{"compound": "rearranged bare-surface C54-TiSi2(001) with 11.5 S atoms per nm² adsorbed", "system": "1.57 nm² cell", "method": "r²SCAN+rVV10", "remark": "a rebuilt layer, which a real surface needn't reach; from a provisional projection", "⟨ICOHP⟩ before modification (intact back bonds to Si and Ti, surface Ti receiving 3 added S) [eV]": -1.90, "bond-averaged ICOHP after surface treatment for the surviving backbonds to Si and Ti of a surface Ti atom with 3 newly attached S [eV]": -1.61}